We ran DFT-LDA on ordered FeTe1.75S0.25 (space group R3) (remark: doubtful: it includes the strain energy of another functional's geometry) and found that its alloy formation enthalpy from the Pa-3 parent compounds FeTe2 and FeS2 is 70.36 meV per atom.